DFT results

InGaZnO$_{4}$ quenched into the amorphous state at 270 K ps⁻¹, O atom (bonded to 1 In and 3 Zn; 3.93 Å from the defect) at an O vacancy (charge 0; the missing O was bonded to 2 In, 1 Ga and 1 Zn; nearest metals Zn at 1.8 Å, In at 1.9 Å, In at 2.7 Å, Ga at 3.3 Å and Ga at 3.5 Å) by HSE06 on r2SCAN geometries (remark: such values missed their lab check; a learned potential made the glass; includes a lasting rearrangement of the glass) → ¹⁷O QCC (C_Q) -2.63 MHz
amorphous multicomponent oxide with In, Ga and Zn cations in a mole ratio of 2:1:1, O atom (bonded to 4 In; 2.78 Å from the defect) at an O vacancy holding two H (charge 0; as two H on metals; the missing O was bonded to 1 In, 1 Ga and 1 Zn; nearest metals Zn at 1.5 Å, Ga at 2.0 Å, In at 2.2 Å, Ga at 2.8 Å and Zn at 3.7 Å) by LAK on r2SCAN geometries (remark: such values missed their lab check; a learned potential made the glass) → ¹⁷O QCC (C_Q) 1.26 MHz
gallium zinc oxide (amorphous, 1 Ga per 1 Zn), O atom (bonded to 1 Ga and 3 Zn at 1.83 to 2.07 Å), non-defective cell, melt-quench realization 1 by r2SCAN with semicore states (remark: such values missed their lab check; a learned potential made the glass) → ¹⁷O QCC (C_Q) 2.76 MHz
amorphous multicomponent oxide with In, Ga and Zn cations in a mole ratio of 4:2:3, O atom (bonded to 1 In, 1 Ga and 1 Zn; 3.96 Å from the defect) at an O vacancy (charge 0; the missing O was bonded to 1 In, 1 Ga and 1 Zn; nearest metals Ga at 1.5 Å, Zn at 1.6 Å, In at 2.1 Å, In at 3.2 Å and In at 3.4 Å) by HSE06 on r2SCAN geometries (remark: such values missed their lab check; a learned potential made the glass) → ¹⁷O QCC (C_Q) 5.76 MHz
amorphous multicomponent oxide with In, Ga and Zn cations in a mole ratio of 1:1:4, O atom (bonded to 1 In, 1 Ga and 2 Zn at 1.84 to 2.24 Å), non-defective cell, melt-quench realization 2 by LAK on r2SCAN geometries (remark: such values missed their lab check; a learned potential made the glass) → ¹⁷O QCC (C_Q) 3.09 MHz
amorphous multicomponent oxide with In, Ga and Zn cations in a mole ratio of 5:1:3, O atom (bonded to 1 In and 2 Zn; 3.46 Å from the defect) at an O vacancy (charge 0; the missing O was bonded to 1 Ga and 2 Zn; nearest metals Ga at 1.6 Å, Zn at 1.7 Å, Zn at 1.7 Å, Zn at 3.0 Å and Zn at 3.2 Å) by LAK on r2SCAN geometries (remark: such values missed their lab check; a learned potential made the glass) → ¹⁷O QCC (C_Q) -1.86 MHz
amorphous multicomponent oxide with In, Ga and Zn cations in a mole ratio of 1:1:2, O atom (bonded to 1 Ga and 3 Zn; 3.42 Å from the defect) at interstitial H (charge -1; as a hydroxyl; nearest metals Zn at 2.3 Å, Zn at 2.4 Å, In at 2.5 Å, Zn at 2.8 Å and Zn at 3.1 Å) by LAK on r2SCAN geometries (remark: such values missed their lab check; a learned potential made the glass; metals trap two of the electrons, and in HSE06 such forms are almost never as stable as charge +1) → ¹⁷O QCC (C_Q) 2.12 MHz
indium gallium oxide (amorphous, 3 In per 1 Ga), O atom (bonded to 3 In and 1 Ga; 2.98 Å from the defect) at an O vacancy (charge 0; the missing O was bonded to 1 In and 2 Ga; nearest metals Ga at 1.6 Å, Ga at 1.9 Å, In at 2.0 Å, Ga at 3.2 Å and In at 3.2 Å) by LAK on r2SCAN geometries (remark: such values missed their lab check; a learned potential made the glass) → ¹⁷O QCC (C_Q) -2.50 MHz
gallium zinc oxide (amorphous, 1 Ga per 2 Zn), O atom (bonded to 4 Zn; 2.70 Å from the defect) at an O vacancy holding two H (charge +2; as one H on metal and a hydroxyl; the missing O was bonded to 1 Ga and 3 Zn; nearest metals Ga at 1.9 Å, Zn at 1.9 Å, Zn at 2.1 Å, Zn at 2.8 Å and Zn at 3.3 Å) by HSE06 on r2SCAN geometries (remark: such values missed their lab check; a learned potential made the glass) → ¹⁷O QCC (C_Q) 3.62 MHz
amorphous Ga$_{2}$O$_{3}$, O atom (bonded to 3 Ga; 2.50 Å from the defect) at interstitial H (charge -1; as H on metal; nearest metals Ga at 1.6 Å, Ga at 2.2 Å, Ga at 2.5 Å, Ga at 2.6 Å and Ga at 3.2 Å) by LAK on r2SCAN geometries (remark: such values missed their lab check; a learned potential made the glass; usually not the lowest form at this charge; includes a lasting rearrangement of the glass) → ¹⁷O QCC (C_Q) 5.48 MHz
amorphous In-Ga-Zn oxide (In:Ga:Zn = 5:1:6), O atom (bonded to 2 In and 2 Zn at 1.92 to 2.29 Å), defect-free, quenched sample 3 by HSE06 on r2SCAN geometries (remark: such values missed their lab check; a learned potential made the glass) → ¹⁷O QCC (C_Q) -1.79 MHz
amorphous In-Ga-Zn oxide (In:Ga:Zn = 3:1:2), O atom (bonded to 1 In and 3 Zn; 3.06 Å from the defect) at an O vacancy (charge 0; the missing O was bonded to 2 In, 1 Ga and 1 Zn; nearest metals Ga at 1.5 Å, In at 1.9 Å, Zn at 2.0 Å, In at 2.6 Å and Ga at 3.0 Å) by r2SCAN (remark: such values missed their lab check; a learned potential made the glass) → ¹⁷O QCC (C_Q) -2.93 MHz, electric field gradient asymmetry parameter 0.78
amorphous In-Ga-Zn oxide (In:Ga:Zn = 2:3:1), O atom (bonded to 3 Ga; 3.76 Å from the defect) at an O vacancy holding two H (charge 0; as two H on metals; the missing O was bonded to 1 In and 2 Ga; nearest metals Ga at 1.8 Å, In at 2.1 Å, Ga at 2.5 Å, Zn at 3.3 Å and Ga at 3.4 Å) by HSE06 on r2SCAN geometries (remark: such values missed their lab check; a learned potential made the glass) → ¹⁷O QCC (C_Q) 5.03 MHz
amorphous In-Ga-Zn oxide (In:Ga:Zn = 1:3:6), O atom (bonded to 1 In and 2 Ga; to 1 In, 2 Ga and 1 Zn without the defect; 1.99 Å from the defect) at an O vacancy (charge +2; the missing O was bonded to 2 In, 1 Ga and 1 Zn; nearest metals In at 2.0 Å, Zn at 2.2 Å, Ga at 2.3 Å, In at 2.7 Å and Zn at 3.3 Å) by HSE06 on r2SCAN geometries (remark: such values missed their lab check; a learned potential made the glass; includes a lasting rearrangement of the glass) → ¹⁷O QCC (C_Q) 5.54 MHz
indium zinc oxide (amorphous, 5 In per 1 Zn), O atom (bonded to 3 In and 1 Zn; to 3 In without the defect; 2.46 Å from the defect) at interstitial H (charge -1; as H on metal; nearest metals In at 2.0 Å, In at 2.0 Å, In at 2.7 Å, In at 3.1 Å and In at 3.2 Å) by r2SCAN (remark: such values missed their lab check; a learned potential made the glass; usually not the lowest form at this charge; includes a lasting rearrangement of the glass) → ¹⁷O QCC (C_Q) -2.50 MHz, electric field gradient asymmetry parameter 0.80
amorphous multicomponent oxide with In, Ga and Zn cations in a mole ratio of 4:1:1, O atom (bonded to 1 In, 1 Ga and 1 Zn; 2.52 Å from the defect) at interstitial H (charge -1; as H on metal; nearest metals In at 1.9 Å, Zn at 2.0 Å, In at 2.0 Å, Ga at 3.2 Å and In at 3.5 Å) by LAK on r2SCAN geometries (remark: such values missed their lab check; a learned potential made the glass; usually not the lowest form at this charge) → ¹⁷O QCC (C_Q) 4.20 MHz
amorphous multicomponent oxide with In, Ga and Zn cations in a mole ratio of 2:1:2, O atom (bonded to 1 In, 1 Ga and 1 Zn; 3.77 Å from the defect) at interstitial H (charge +1; as a hydroxyl; nearest metals Zn at 2.4 Å, In at 2.5 Å, Ga at 2.5 Å, Ga at 2.5 Å and Zn at 2.6 Å) by LAK on r2SCAN geometries (remark: such values missed their lab check; a learned potential made the glass) → ¹⁷O QCC (C_Q) 4.31 MHz
amorphous multicomponent oxide with In, Ga and Zn cations in a mole ratio of 10:1:1, O atom (neighbours In at 2.09 Å (which has 5 O), In at 2.13 Å (4 O), Zn at 2.17 Å (4 O), In at 2.39 Å (5 O); 1.39 Å from the defect) at an O vacancy (charge +2; the missing O was bonded to 4 In; nearest metals In at 2.1 Å, In at 2.4 Å, In at 2.6 Å, In at 2.6 Å and Zn at 3.4 Å) by LAK on r2SCAN geometries (remark: such values missed their lab check; a learned potential made the glass) → ¹⁷O QCC (C_Q) 2.18 MHz, electric field gradient asymmetry parameter 0.55
amorphous multicomponent oxide with In, Ga and Zn cations in a mole ratio of 1:3:2, O atom (bonded to 2 Ga and 1 Zn; to 1 Ga and 3 Zn without the defect; 1.63 Å from the defect) at an O vacancy (charge +2; the missing O was bonded to 1 In, 1 Ga and 1 Zn; nearest metals Zn at 1.7 Å, Ga at 2.0 Å, In at 2.3 Å, Ga at 2.6 Å and Ga at 2.8 Å) by LAK on r2SCAN geometries (remark: such values missed their lab check; a learned potential made the glass) → ¹⁷O QCC (C_Q) 3.22 MHz
amorphous In-Ga oxide (In:Ga = 1:5), O atom (bonded to 2 In and 2 Ga; 3.84 Å from the defect) at interstitial H (charge -1; as a hydroxyl; nearest metals Ga at 2.4 Å, Ga at 2.7 Å, In at 2.7 Å, Ga at 2.9 Å and Ga at 3.6 Å) by HSE06 on r2SCAN geometries (remark: such values missed their lab check; a learned potential made the glass; metals trap two of the electrons, and in HSE06 such forms are almost never as stable as charge +1; includes a lasting rearrangement of the glass) → ¹⁷O QCC (C_Q) -3.38 MHz
amorphous multicomponent oxide with In, Ga and Zn cations in a mole ratio of 3:1:1, O atom (bonded to 2 In, 1 Ga and 1 Zn; 2.73 Å from the defect) at an O vacancy (charge +2; the missing O was bonded to 1 In and 2 Ga; nearest metals Ga at 2.0 Å, In at 2.1 Å, Ga at 2.3 Å, Zn at 2.7 Å and In at 3.4 Å) by r2SCAN (remark: such values missed their lab check; a learned potential made the glass) → ¹⁷O QCC (C_Q) -3.61 MHz, electric field gradient asymmetry parameter 0.67
indium gallium oxide (amorphous, 1 In per 1 Ga), O atom (bonded to 1 In and 2 Ga; 2.82 Å from the defect) at an O vacancy holding one H (charge +1; as H on metal; the missing O was bonded to 2 In and 1 Ga; nearest metals In at 1.8 Å, In at 2.0 Å, Ga at 2.8 Å, In at 3.6 Å and Ga at 3.7 Å) by HSE06 on r2SCAN geometries (remark: such values missed their lab check; a learned potential made the glass; includes a lasting rearrangement of the glass) → ¹⁷O QCC (C_Q) 6.24 MHz
amorphous In-Ga-Zn oxide (In:Ga:Zn = 1:2:1), O atom (bonded to 3 In and 1 Ga; 3.89 Å from the defect) at an O vacancy holding one H (charge -1; as H on metal; the missing O was bonded to 3 In and 1 Ga; nearest metals Ga at 2.3 Å, In at 2.3 Å, In at 2.4 Å, In at 2.5 Å and Zn at 3.1 Å) by LAK on r2SCAN geometries (remark: such values missed their lab check; a learned potential made the glass; it may ionize in a larger cell; metals trap two of the electrons, and in HSE06 such forms are almost never as stable as charge +1; includes a lasting rearrangement of the glass) → ¹⁷O QCC (C_Q) 2.66 MHz
amorphous In2O3, O atom (bonded to 4 In; 2.91 Å from the defect) at interstitial H (charge +1; as a hydroxyl; nearest metals In at 2.5 Å, In at 2.6 Å, In at 2.7 Å, In at 2.8 Å and In at 3.0 Å) by r2SCAN (remark: such values missed their lab check; a learned potential made the glass) → ¹⁷O QCC (C_Q) -2.05 MHz, electric field gradient asymmetry parameter 0.43
indium zinc oxide (amorphous, 1 In per 3 Zn), O atom (bonded to 1 In and 3 Zn at 2.01 to 2.16 Å), non-defective cell, melt-quench realization 1 by LAK on r2SCAN geometries (remark: such values missed their lab check; a learned potential made the glass) → ¹⁷O QCC (C_Q) 1.95 MHz
indium zinc oxide (amorphous, 2 In per 1 Zn), O atom (bonded to 4 In; 3.12 Å from the defect) at interstitial H (charge -1; as a hydroxyl; nearest metals In at 2.5 Å, Zn at 2.6 Å, In at 2.7 Å, In at 2.9 Å and In at 2.9 Å) by r2SCAN (remark: such values missed their lab check; a learned potential made the glass; it may ionize in a larger cell; metals trap two of the electrons, and in HSE06 such forms are almost never as stable as charge +1; includes a lasting rearrangement of the glass) → ¹⁷O QCC (C_Q) 2.34 MHz, electric field gradient asymmetry parameter 0.83